First-principles data

* interstitial hydrogen near the interfaces of Si<sub>3</sub>N<sub>4</sub> with the two polar faces of GaN, Si<sub>3</sub>N<sub>4</sub> on N-face GaN(000-1), interface 2, 4.9 Å deep in the GaN, 1 N neighbours for q = +1, 3 Ga for q = -1: TASK (remark: one site in one model; a metastable level in HSE06; the same calculation in HSE06 missed its lab check) thermodynamic charge-state transition energy (0/-1) from the valence band top of GaN 1.46 eV
* Si(100)-(2×1):H with H–Si–Si–H dimers, Cl atom (bonded to Nb; Cl-Nb 2.33 Å; one of 4 alike) of intact adsorbed NbCl5, θ = 0.85 nm⁻²: PBEsol ΔSCF on r2SCAN+rVV10 geometries (remark: not checked against measurements; less sure, as electrons probably drifted into a level that the hole pulls down) Cl 2p3/2 BE shift from the 5-atom average of Cl bonded to Nb in gas-phase NbCl<sub>5</sub> -2.17 eV
* a-Hf<sub>2</sub>Si<sub>2</sub>O<sub>5</sub>N<sub>2</sub>, reaction Si-O + HBr → Si-Br + H-O of one molecule with one Si-O bond, at one 1.6 Å bond picked for a low transition state and for a low product, with the attacked Si bonded to 3 O and 1 N, and the leaving O to 1 Si and 1 Hf at an angle of 137° to the bond, at the transition state: r2SCAN+rVV10 (remark: a learned potential made the glass; the highest of 2 saddles; the attacked bond doesn't fully break) net charge on the attacked Si by Bader partitioning 3.13 e, net atomic charge of the leaving O from Bader analysis -1.48 e, partial charge (Bader) on the molecule's Br -0.64 e, transferred-H Bader charge 0.63 e
* Cu (copper) (Fm-3m), random distribution of Ge on the Cu sublattice, defect-to-lattice-site ratio 2.9:100: r2SCAN on PBEsol geometries Fermi-level DOS per atom 0.29 states/(eV atom)
* reaction Al(CH2CHCH2)(N(CH3)2)* → Al(N(CH3)2)* + CH2CHCH2* on Al-terminated NiAl(100): optB88-vdW//rev-vdW-DF2 (remark: the same calculation in rev-vdW-DF2 missed its lab check) activation barrier relative to the adsorbed reactant 0.78 eV
* oxidation of the Si–Ge bond in SiH<sub>3</sub>-GeH<sub>3</sub> (a cluster model of SiGe) by aqueous H<sub>2</sub>O<sub>2</sub> in the presence of NH<sub>3</sub>, +3 explicit H2O, [preassociated etchant] = 1 M, stepwise oxidation: LC-ωPBE-D3(BJ)/SMD//B3LYP-D4 (remark: this method missed its lab check) relative Gibbs energy of the pre-reactive complex (25 °C, separated reactants as zero) 26.2 kJ/mol, G<sub>rel</sub> of the 1st TS (forming Si–O bond, 25 °C, zero at separated reactants) 60.1 kJ/mol, Gibbs free energy change for forming the intermediate adduct from the separated reactants at 25 °C 59.0 kJ/mol, Gibbs free energy of TS2 (Ge–O bond formation, Si–Ge and O–O bond cleavage, H transfer) relative to the separated reactants at 25 °C 102.3 kJ/mol, ΔG(separated reactants → product complex) at 25 °C -391.3 kJ/mol
* w-aluminum nitride, Ca<sub>Al</sub>–V<sub>N</sub> complex, total spin moment of 0 μB in the +2 charge state and 1 μB in the +1 charge state: r²SCAN (remark: such barriers missed their lab check, and real ones can be far lower) classical barrier to electron trapping by the defect in charge state +2, from configuration-coordinate curves 2.19 eV, Marcus barrier for conduction-band electron capture by the +2 charge state 2.05 eV, classical hole capture barrier at charge +1 from the configuration coordinate diagram 0.01 eV, hole capture barrier from Marcus theory (initial charge state +1) 0.02 eV
* RuSi (ruthenium monosilicide) (Pm-3m), Mo<sub>Ru</sub> center, Δμ<sub>i</sub> ≤ 0 and vacancy E<sub>f</sub> ≥ 0 as the only bounds on the rich limits, no limits from other compounds: r²SCAN (remark: not checked against measurements; may not be converged with the cell's size) solution energy of Mo under Ru-rich conditions, relative to bulk Mo -0.26 eV, solution energy of Mo under Si-rich conditions, relative to bulk Mo -0.53 eV
* NH2NH adsorbed on Ir(111) precovered with 7.8 Cl per nm², 1.03 nm² cell: r2SCAN+rVV10//rev-vdW-DF2 (remark: the same calculation in rev-vdW-DF2 missed its lab check on clean surfaces; the search may have missed a lower arrangement of the layer) reaction energy of formation from gaseous NH<sub>3</sub> and gaseous H<sub>2</sub> 0.73 eV, ΔE<sub>ads</sub> relative to the clean surface (positive = weaker adsorption) 0.45 eV
* P on Ta's site in amorphous Ta4N, mean over sites: PBEsol on r2SCAN geometries (remark: not checked against measurements; a learned potential made the glass; some hops differ from the host atom's; some hops don't start from their lowest state; some hops end in hardly any well; sites were chosen for an easy hop of the host's atom) vacancy-hop activation energy relative to Ta self-diffusion (migration barrier difference minus binding energy) 1.34 eV
* oxygen vacancy with an added fluorine atom near the interface of amorphous SiO<sub>2</sub> deposited on monolayer MoS<sub>2</sub>, 1.8 Å deep in a-SiO<sub>2</sub>, measured from interface 1: HSE06+D3(BJ) (remark: one site in one model) net magnetic moment (spin only) in charge state +1 0.00 Bohr magnetons, shortest interatomic distance from the F atom to a bonded neighbour, Si, charge state +1 1.579 Å, IAO atomic charge of F for the defect in charge state +1 -0.55 e
* amorphous In-Ga oxide (In:Ga = 2:1), Ga atom (neighbours O at 1.84, 1.87, 1.92 and 1.97 Å; H at 1.73 Å; nearest metal In at 3.11 Å; 1.73 Å from the defect) at an O vacancy with one H 4.3 Å away (charge -1; as H on metal; the missing O was bonded to 2 In and 1 Ga; the metals nearest to the vacant site are In at 1.8 Å, In at 2.0 Å, In at 2.2 Å, In at 2.3 Å and In at 3.8 Å): r²SCAN (remark: such values missed their lab check; a learned potential made the glass; it may ionize in a larger cell; metals trap two of the electrons, and in HSE06 such forms are almost never as stable as charge +1) C_Q(⁷¹Ga) -10.5 MHz, electric field gradient asymmetry parameter 0.22
* fluorinated β-Ga<sub>2</sub>O<sub>3</sub>(010) with 11.6×10¹⁴ F/cm², ligand transfer F* + AlCl(CH3)2 → CH3* + AlFCl(CH3), which hands CH3 to a top Ga atom (originally bonded to 3 F and 2 O; already with 2 CH3 in place of as many F; already 2.8 Å from its original site), lateral cell area of 1.37 nm²: rev-vdW-DF2//r2SCAN+rVV10 (remark: not checked against measurements; other bonds change too; the surface is metastable, as it has a lower form) energy of the separated products relative to the separated reactants -0.56 eV
* amorphous HfO2 with 6.7 F per nm², surface Hf atom (bonded to 4 O and 2 F, and to O of the adsorbate; 3.3 Å below the adsorbate-free surface's top heavy atom) beside intact adsorbed hexafluoroacetylacetone (enol), coverage 0.84 per nm²: HSE06 ΔSCF on r2SCAN+rVV10 geometries (remark: its lab check passed, but had no case like this; one small patch, and a learned potential made the glass; the surface is metastable, as it has a lower form; its calibration, in a metal, may not carry over; a bond of the surface opens; less sure for a transition metal in a compound) Hf 4f7/2 binding energy (referenced to the vacuum level of the adsorbate-free surface, calibrated to one measured line) 22.84 eV
* α-cristobalite SiO2(101) with 4.9 single silanols per nm², reaction O-Ti(C5Me5)(OMe)2* + O3 → O-Ti(OMe)2(C5Me5O3)* (oxidant's insertion; following O-H* + Ti(C5Me5)(OMe)3 → O-Ti(C5Me5)(OMe)2* + MeOH; the grafted Ti is bonded to one O of the surface), 1.63 nm² cell: rev-vdW-DF2//r2SCAN+rVV10 (remark: not checked against measurements) ΔE<sub>ads</sub> before reaction (negative if bound) -0.42 eV, energy change on going from the separated reactants to the product -0.74 eV
* diamond-cubic germanium, Ga<sub>Ge</sub>–N<sub>Ge</sub> complex, lowest-energy structure taken separately for each charge: r²SCAN relaxation volume ΔV<sub>rel</sub> of the -2 charge state, Fermi energy at the valence band edge -16.8 Å^3, ΔV<sub>rel</sub> (q = -2, E<sub>F</sub> = E<sub>C</sub>) -31.7 Å^3, lowest (most negative or least positive) strain derivative of the formation energy among defect orientations, (001) biaxial tension, charge state -2, Fermi level at the valence band maximum 87 meV/%, biaxial strain coefficient of the defect formation energy ((001) plane, tensile positive), highest value over all orientations, charge state -2, Fermi energy at the valence-band edge 120 meV/%, dE_f/dε for uniaxial stress ∥ [110] (ε > 0 in tension, q = -2, E<sub>F</sub> = E<sub>VBM</sub>, min. over orientations) -22 meV/%, strain coefficient of the formation energy (tension positive) for uniaxial loading along [110] with free lateral relaxation, most positive over orientations, charge -2, Fermi level at E<sub>V</sub> 117 meV/%
* bare Rh(111) surface, C atom (bonded to 2 H, N and C; one of 2 alike) of intact adsorbed HNEt2, θ = 1.01 nm⁻²: r2SCAN on r2SCAN+rVV10 geometries atoms-in-molecules (AIM) charge on C in the ground state 0.31 e, q<sub>Bader</sub>(C) with the core hole (hole charge included) -0.78 e, extra electrons in the adsorbate's Bader volumes with the core hole relative to the ground state (overestimate of charge transfer) 0.41
* sinoite (disilicon dinitride oxide), Al<sub>Si</sub>–C<sub>N</sub> complex, q = 0: r²SCAN (remark: such values missed their lab check) initial-state N 1s BE shift vs. pristine bulk (one atom at 2.2 Å from the defect center, lower-valued of 2 distinct environments there) -0.97 eV, N 1s BE shift vs. defect-free bulk in the initial-state approximation (single atom 2.2 Å from the defect centre, higher-valued of 2 environments at this distance) -0.32 eV, initial-state O 1s core-level binding energy shift relative to the pristine crystal for an atom 2.2 Å from the defect center -0.96 eV, initial-state Si 2p core-level binding energy shift relative to the pristine crystal for an atom 2.4 Å from the defect center -0.15 eV, initial-state Si 2p core-level binding energy shift relative to the pristine crystal for an atom 2.5 Å from the defect center -0.13 eV, initial-state N 1s core-level binding energy shift relative to the pristine crystal for an atom 3.0 Å from the defect center 0.07 eV
* reaction Mo(CH2CHCH2)Cp(CO)2* → Mo(CH2CCH2)Cp(CO)2* + H* on Mo(321) precovered with 1.8 (Cp) per nm², simulation cell of 1.67 nm² in the surface plane: r2SCAN+rVV10//rev-vdW-DF2 (remark: the same calculation in rev-vdW-DF2 missed its lab check on clean surfaces' barriers; an adsorbate's ring lies on the surface, and has nearly left its metal; it may split as it lands) activation barrier relative to the adsorbed reactant 1.25 eV
* amorphous In-Ga-Zn oxide (In:Ga:Zn = 2:3:1), O atom (bonded to 2 Ga; to 2 Ga and 1 Zn without the defect; 2.53 Å from the defect) at an O vacancy with one H 2.0 Å away (charge -1; as H on metal; the missing O was bonded to 1 In and 2 Ga; the metals nearest to the vacant site are In at 1.5 Å, Ga at 2.0 Å, Ga at 2.6 Å, Zn at 3.3 Å and Ga at 3.4 Å): r²SCAN (remark: such values missed their lab check; a learned potential made the glass; it may ionize in a larger cell; metals trap two of the electrons, and in HSE06 such forms are almost never as stable as charge +1; the sign means little, as η is near 1) ¹⁷O C_Q 4.38 MHz, electric field gradient asymmetry parameter 0.93
* wz-GaN alloyed with P at an anion fraction of 8.33%, Ga<sub>48</sub>P<sub>4</sub>N<sub>44</sub> periodic cell, no epitaxial constraint, relaxed lattice: GGA-PBEsol (remark: not checked against measurements) ε<sub>⊥</sub>^S (static, E ⊥ c) 10.81, static dielectric constant parallel to c at constant strain, ε<sub>∥</sub>^S 12.23
* amorphous InGaZnO_x (In/Ga/Zn molar ratio 1/4/1), O atom (neighbours Ga at 1.84 Å (which has 4 O), Ga at 1.85 Å (4 O), Ga at 1.87 Å (4 O)), defect-free, melt-quenched sample 3, broadened by 1 eV, energy scale aligned to the experimental peak of ZnO: LAK with a full core hole on r2SCAN geometries (remark: such values missed their lab check; a learned potential made the glass) X-ray absorption onset E<sub>onset</sub> at the O K edge (0.25 Mb criterion) 533.59 eV, absorption-weighted mean photon energy ⟨E⟩ at the O K edge from 528 to 548 eV 539.08 eV, O K-edge NEXAFS peak position (1st of 2) 535.5 eV, O K-edge photoabsorption peak location (no. 2 of 2) 538.9 eV
* otherwise clean GaN(10-10), with one Mg atom in the nearest like top site that isn't bonded to the site, reaction H* + H* → H2(g) (recombinative desorption) at two bonded surface atoms (Ga-H and N-H), 1.32 nm² cell: r2SCAN+rVV10 ZPE correction to the barrier -0.16 eV, ZPE correction to the reaction energy, with separated products as the final state -0.23 eV
* amorphous InGaZnO_x (In/Ga/Zn molar ratio 3/1/1), O atom (bonded to 2 In and 1 Zn; to 3 In and 1 Zn without the defect; 1.72 Å from the defect) at an O vacancy (charge +2; the missing O was bonded to 2 In, 1 Ga and 1 Zn; nearest metals Zn at 2.3 Å, In at 2.5 Å, In at 2.7 Å, Ga at 2.9 Å and In at 3.1 Å): r²SCAN (remark: such values missed their lab check; a learned potential made the glass; the sign means little, as η is near 1) ¹⁷O C_Q 2.79 MHz, electric field gradient asymmetry parameter 0.95